Simulation summary

Within TASK, nitrogen in place of carbon close to where SiO2 meets the polar surfaces of the 4H polytype of SiC (1.5 Å into the 4H-SiC from interface 1, the Si face, (0001), of 4H-SiC against SiO2, at a site bonded to 4 Si) (remark: one site in one model; the same calculation in HSE06 missed its lab check) is found to have an effective correlation energy U_eff at charge state 0 of 0.53 eV.